{"formula": "FeGa", "sg": "R-3m", "case": "magnesium atom occupying an iron lattice site (site 1 of 3), 1 in 13", "xc": "MACE-MPA-0 (machine-learned potential)", "substitution energy [eV]": 1.30}
{"formula": "AgInBi", "sg": "F-43m", "case": "(110) face, 9.6 Å film", "xc": "HSE03", "work function [eV]": 4.09}
{"formula": "CoAg3Cu2", "sg": "C2/m", "case": "(100) face, 4.1 Å film", "xc": "DFT-r2SCAN", "work function [eV]": 4.33}
{"formula": "HfTiAg2", "sg": "P4mm", "case": "(110) surface, 7.1 Å film", "xc": "mTASK", "density of states within about 0.2 eV of the Fermi level [states/eV per atom]": 0.801}
{"formula": "In2Ga4P3As3", "sg": "P-4m2", "case": "neutral hydrogen in an interstitial position, 24-atom cell, from the pure elements", "xc": "PET-OMat-S (machine-learned potential)", "formation energy [eV]": 1.28}
{"formula": "LaGa3", "sg": "C2/m", "case": "(001) face, 13.9 Å film", "xc": "DFT-HSE06", "work function [eV]": 3.91}
{"formula": "SnGeSi", "sg": "P-3m1", "case": "neutral Sn-on-Si antisite, 24-atom cell", "xc": "r²SCAN+SOC", "density of states within about 0.4 eV of the Fermi level [states/eV per atom]": 0.189}
{"formula": "BaCaZn", "case": "film, in (110) orientation,, about 11 Å thick, with Sr for the outermost Ba", "xc": "DFT-PBEsol", "work function [eV]": 2.82}